Calculated properties

Crystal  Case  Functional  Remark  Result
adsorbed CH2CCH on the Ru/Si-terminated (110) surface of CsCl-type RuSi  -  r2SCAN+rVV10//rev-vdW-DF2  the same calculation in rev-vdW-DF2 missed its lab check  formation energy (against CH4(g) and H2(g)) 4.09 eV
CCCC adsorbed on Si-terminated tetragonal MoSi2(112)  -  rev-vdW-DF2  this method missed its lab check  formation energy (against CH4(g) and H2(g)) 7.04 eV
substitutional Cl at the O site in a-InGaZnO with In:Ga:Zn = 2:1:2  O site, original bond lengths Ga–O 1.94 Å, Zn–O 1.98 and 1.99 Å, In–O 2.22 Å, EF at the CBM, referenced to ½Cl2 and ½O2  HSE06  a learned potential made the glass; not checked against measurements; one site in one model  formation energy (charge +1) 2.05 eV
CHCHCHCHCC on Mo(111)  -  r2SCAN+rVV10//rev-vdW-DF2  the same calculation in rev-vdW-DF2 missed its lab check  formation energy (against CH4(g) and H2(g)) 5.38 eV
Mo((CH3)3CN)2(HN(CH3)2)(NH2) adsorbed on Mo/N-terminated β-Mo2N(001)  -  r2SCAN+rVV10//rev-vdW-DF2  the same calculation in rev-vdW-DF2 missed its lab check; the program warned about an electronic state  formation energy (against Mo(s), CH4(g), NH3(g) and H2(g)) 3.92 eV
molecular O2 trapped interstitially in an amorphous In/Ga/Zn oxide, In:Ga:Zn = 1:4:1  at the edge of a void, where it stays an S = 1 O2 molecule at net charge 0, neither O attached to a metal, electron chemical potential at the CBM, O2 gas reservoir  HISS  a learned potential made the glass; not checked against measurements, and a related check on crystals missed; without dispersion; one site in one model  formation energy (charge 0) 1.32 eV; formation energy (charge -1) 0.17 eV; formation energy (charge -2) -0.98 eV
chain-C6 adsorbed on Al/Co-terminated CoAl(110)  chain-C6: a chain of bare carbon atoms  optB88-vdW//rev-vdW-DF2  the same calculation in rev-vdW-DF2 missed its lab check  formation energy (against CH4(g) and H2(g)) 9.91 eV
CH2CHCH adsorbed on Ni(111)  -  rev-vdW-DF2  this method missed its lab check  formation energy (against CH4(g) and H2(g)) 2.55 eV